crystal & space group & theory & result \\
\hline
Na2CuInF7 & Pnma & r2SCAN shifted to the HSE06 gap & onset of direct absorption at 1 per μm 4.80 eV; computed onset above band gap 0.06 eV; onset of direct absorption at 10 per μm 4.84 eV; direct absorption at 589 nm 0.00 per μm; efficiency of an ideal solar cell 0.5 μm thick by direct absorption 0.0 % \\
tetragonal V2WRu3 & P4/mmm & r2SCAN & states at Fermi level with spin-orbit coupling 0.86 per eV per atom; cohesive energy with spin-orbit coupling 6.02 eV/atom \\
hexagonal HoRu3B2 & P6/mmm & r2SCAN & formation energy -0.53 eV per atom \\
rhombohedral Sr2Au6Ga3 & R-3c & r2SCAN & absorption of a small sphere in water (400 to 700 nm) 21 μm²/μm³; absorption of a small sphere in water (700 to 1350 nm) 4.5 μm²/μm³ \\